Calculated properties

| formula | symmetry | system | observed | functional | remark | result |
|---|---|---|---|---|---|---|
| Ga2Al6As5Sb3 | Cm, monoclinic | neutral vacancy on the antimony sublattice (site 1 of 3), supercell size: 48 atoms | - | HSE06 | - | computed largest gap near EF 0.217 eV; computed occupied-unoccupied gap 0.000 eV; largest atomic spin magnetic moment 0.092 μ_B |
| HgZnS2 | Pna2_1, orthorhombic | (010) surface plane, 15.9 Å thin film | - | r2SCAN+SOC | - | EA 4.50 eV |
| wolframite-type ScTaO4 | P2/c | - | - | r2SCAN | - | lowest photon energy hν with α ≥ 10 μm⁻¹ 4.908 eV; R(589 nm) 14.77 %; RI at 589 nm 2.248; extinction coefficient k at 589 nm 0.000; RI at 193 nm 2.449; extinction coefficient k at 193 nm 1.587 |
| chalcopyrite GaAlAs2 | I-42d, tetragonal | - | - | r2SCAN0 | - | computed largest gap near EF 2.893 eV; computed occupied-unoccupied gap 2.893 eV |
| CaYAgCu | F-43m, cubic | neutral antisite silver on the calcium sublattice, 32-atom supercell, referenced to the pure elements | - | PET-OMat-S (machine-learned potential) | - | formation enthalpy 0.78 eV |
| La4AgZn2Al | R-3m | (10-10) surface, 7.6 Å film | - | mBEEF | - | electronic density of states near the Fermi level (within about 0.2 eV) 1.060 states/eV per atom |
| SnGeO4 | C2/m, monoclinic | (001) surface plane, 22.3 Å thin film | - | HSE12 | - | EA 5.27 eV |
| Mg8NiPd5Cu2 | P2/m, monoclinic | - | - | EAM (force field) | - | frequency of the highest optical mode at Γ in the computed cell 322.1 cm-1 |
| Cu3AuAg6 | C2 | - | - | EAM (force field) | - | Voigt–Reuss–Hill shear modulus 36.53 GPa; modulus of elasticity (Hill average) 99.58 GPa; frequency of the highest optical mode at Γ in the computed cell 195.0 cm-1; Poisson's ratio (Hill) 0.363; longitudinal acoustic velocity (polycrystalline average) 3.940 km/s; speed of sound (shear waves, polycrystal) 1.828 km/s |
| Ag4HgGe2S7 | Cc | - | - | AM05 | doubtful: it includes the strain energy of another functional's geometry | ΔEf -0.18 eV atom⁻¹ |
| Zr3Ru2Si4 | C2/m, monoclinic | (010) surface plane, 4.0 Å thin film | - | PBEsol | - | surface energy per unit area 2.19 J m⁻² |
| Mg4Cu5Zn | P4/mmm, tetragonal | neutral vacancy on the magnesium sublattice (8-fold site), 40-atom supercell, referenced to the pure elements | - | SOGGA | doubtful: it includes the strain energy of another functional's geometry | formation enthalpy 1.71 eV |
| Au4Ag5 | I4/mmm, tetragonal | (110) surface plane, 12.2 Å thin film | - | WC | - | electronic density of states near the Fermi level (within about 0.2 eV) 0.296 states/eV per atom |
| YSiTe3 | P-31m, trigonal | two-dimensional crystal, 1L | - | HSE06+D3 | - | computed band gap Eg 1.65 eV |
| zincblende zinc sulfide | F-43m, cubic | - | band gap 3.6 eV (β, 0 K) | sX-LDA | - | computed largest gap near EF 2.990 eV; computed occupied-unoccupied gap 2.990 eV |
| RuSe2 | C2/m | sheet, 1 layer | - | rMS-RPBEl | - | IP 5.01 eV |